Task: estimate the DFT (r2SCAN) result for the indium protactinium fluoride InPaF₆ (space group R-3m).
Answer: volume 19 Å³/atom

Task: estimate the r2SCAN+rVV10 result for Ba₃B₄O₈Cl₂ (space group P2/c).
Answer: calculated band gap 4.8 eV

Task: estimate the DFT (r2SCAN) result for MgB₂C₄ (space group Cmcm).
Answer: density 3.27 g/cm³, energy above competing phases 496 meV/atom and cohesive energy 6.03 eV/atom

Task: estimate the hybrid DFT (HSE06) result for the francium zirconium arsenide Fr₂ZrAs₂ (space group Ibam).
Answer: calculated least direct gap 1.12 eV

Q: What does r2SCAN+rVV10 give for MgSn2F6 (space group P3m1)?
A: The energy of formation is -2.9 eV/atom.

Task: estimate the DFT (r2SCAN) result for the Li-Sm-Tl compound Li₉Sm₃Tl₄ (space group C2).
Answer: volume 21 Å³/atom

Q: What does r2SCAN+rVV10 give for the cesium silver fluoride CsAg₂F₅ (space group I4₁md)?
A: The largest altermagnetic splitting is 0.20 eV, the mean altermagnetic splitting is 0.031 eV and the lead of the best altermagnetic order over the best other is 30.6 meV per magnetic atom.

Q: What does PBEsol+DMFT at 600 K give for O1-cobalt(IV) oxide (space group P-3m1) (double counting: following, kelvin: 600)?
A: The magnetic ions' share of the states at the poorer edge of the gap by DMFT, taken as 0 if there is no gap or a wide band sets it is 0.0 %.

Task: estimate the hybrid DFT (HSE06) result for AcCuMgSe3 (space group Cmcm).
Answer: volume 23 Å³/atom

Task: estimate the DD-r2SCANH with spin-orbit coupling result for TlNbO3 (space group Ima2).
Answer: calculated band gap 1.9 eV

Q: What does DFT (PBE) give for sodium yttrium bromide (Na₃YBr₆) (space group R3)?
A: The calculated least direct gap is 4.46 eV.

Task: estimate the DFT (PBE) result for Sr₂Cu₃O₂(BO₃)₂ (space group C2/m).
Answer: density 3.97 g/cm³, energy above competing phases 87 meV/atom, cohesive energy 5.25 eV/atom and states at Fermi level 0.26 per eV per atom

Task: estimate the diffusion Monte Carlo on cohesion (with LDA's fixed nodes) result for beryllium arsenide (Be₃As₂) (space group P4₂/nmc).
Answer: cohesive energy by diffusion Monte Carlo 3.30 eV per atom

Q: What does r2SCAN+rVV10 give for the potassium silver telluride KAgTe (space group P6₃/mmc)?
A: The energy of formation is -0.7 eV/atom.

Q: What does DFT (r2SCAN) give for Rb5Au4S8Cl (space group Pmmm)?
A: The bulk modulus is 28 GPa.

Task: estimate the r2SCAN+rVV10 result for the silver palladium bromide Ag₂PdBr₄ (space group P2₁/c).
Answer: density 6.19 g/cm³, energy above competing phases 19 meV/atom and cohesive energy 2.79 eV/atom

Task: estimate the r2SCAN+rVV10 result for KAgCl2 (space group P-3m1).
Answer: calculated band gap 3.2 eV

Q: What does r2SCAN+rVV10 give for BiSb₂Br₂ (space group C2/m)?
A: The energy of formation is -0.4 eV/atom.

Q: What does r2SCANh give for CoIBr (space group I2₁2₁2₁)?
A: The energy of formation is -0.7 eV/atom.

Task: estimate the r2SCAN+U result for the cesium magnesium manganese fluoride Cs₂MgMnF₆ (space group R3m).
Answer: density 4.59 g/cm³ and energy above competing phases -1 meV/atom

Task: estimate the DFT (r2SCAN) result for ordered Hf₀.₅Zr₀.₅Zn (space group Fm-3m).
Answer: volume 18 Å³/atom

Task: estimate the DFT (r2SCAN) result for the La-Ce-Ir compound LaCeIr₄ (space group R-3m).
Answer: largest atomic moment 0.71 μB, magnetisation 0.07 T, size of the spin polarisation at Fermi level 54 % and lead of parallel spins over the best other order 2 meV per magnetic atom

Task: estimate the r2SCAN+D4 result for ordered AuBr₀.₂Cl₀.₈ (space group C2/m).
Answer: density 7.77 g/cm³ and energy above competing phases 14 meV/atom

Task: estimate the DFT (r2SCAN) result for the cobalt fluoride Co₂F₇ (space group P2₁).
Answer: density 3.92 g/cm³, energy above competing phases 14 meV/atom and cohesive energy 3.69 eV/atom